{"formula": "substitutional tungsten on an nickel site in a-Ni50Ta50", "case": "site average", "xc": "PBEsol on r2SCAN geometries", "remark": "the same calculation in r2SCAN missed its lab check; a learned potential made the glass; only 1 site gave a value; sites were chosen for an easy hop of the host's atom", "vacancy-hop activation energy relative to Ni self-diffusion (migration barrier difference minus binding energy) [eV]": 0.23}
{"formula": "substitutional ruthenium on an nickel site in a-Ni50Zr50", "case": "site average", "xc": "DFT-r2SCAN", "remark": "this method missed its lab check; a learned potential made the glass; only 1 site gave a value; sites were chosen for an easy hop of the host's atom", "vacancy-hop activation energy relative to Ni self-diffusion (migration barrier difference minus binding energy) [eV]": 0.09}
{"formula": "substitutional ruthenium on an nickel site in a-Ni60Nb40", "case": "site average", "xc": "DFT-r2SCAN", "remark": "this method missed its lab check; a learned potential made the glass; only 2 sites gave a value; sites were chosen for an easy hop of the host's atom", "vacancy-hop activation energy relative to Ni self-diffusion (migration barrier difference minus binding energy) [eV]": -0.11}